Sr₄CaAl₉ in R3̄m, No. 166, Ga incorporated on the Al sublattice (Ga_Al) (site 1 of 3), 11.1% Ga-doped by r²SCAN → length of lattice vector a 5.789 Å, c lattice constant 35.67 Å, mean dopant–neighbour distance over the 6 closest atoms 2.916 Å, per-atom volume change ΔV/V0 -0.738 %
K2NaIrCl6 in I4/m, F substituting for Cl (2-fold site), 1 in 18 by optPBE-vdW → calculated widest DOS gap near the Fermi level EF 1.627 eV, calculated E_LUMO − E_HOMO 1.627 eV
Pd₈AuSn₆ in R3̄, No. 148, neutral vacancy on the Sn sublattice (V_Sn), 30-atom cell, μi = μi(pure element) by PBEsol → defect formation energy 2.51 eV
Au₂CuZn₄ in R3̄m, No. 166, (0001) face, thickness t = 20.4 Å by HSE06 (remark: doubtful) → WF 4.13 eV
MgSc₂Au₄Al in R3̄m, No. 166, In incorporated on the Mg sublattice (In_Mg), 1 in every 4 substituted by HSE06 (remark: doubtful: it includes the strain energy of another functional's geometry) → substitution energy E_sub 0.27 eV
HfPt₃Se₆Te₂ in P3m1, No. 156, neutral vacancy on the Pt sublattice (V_Pt) (site 3 of 3), 36 atoms per supercell by optPBE-vdW → density of states N(E) averaged over approximately EF ± 0.4 eV 0.373 states/eV per atom
In₆AsSb₅ in P1, No. 1 by HSE06 → calculated E_LUMO − E_HOMO 0.057 eV
Mg₆ZnAl in P3m1, No. 156 by optB88-vdW → density of states N(E) averaged over approximately EF ± 0.4 eV 0.398 states/eV per atom
Li₂TiN₂ in P3̄m1, No. 164, (112̄0) face, thickness t = 9.1 Å by PBEsol → electron affinity 2.34 eV
ordered GeS₀.₅Te₀.₅ in P2₁/m, No. 11, (100) face, thickness t = 5.8 Å by HSEsol+SOC (remark: doubtful: the cell's symmetry or starting geometry may have kept it from a lower structure) → E_vac − E_VBM 4.57 eV
YTaN₂ in R3̄m, No. 166, (101̄0) face, thickness t = 5.6 Å by PBEsol → WF 3.73 eV
BaPt2In in P63/mmc, (11-20) surface, 11.6 Å film by optPBE-vdW (remark: doubtful) → density of states N(E) averaged over approximately EF ± 0.2 eV 0.529 states/eV per atom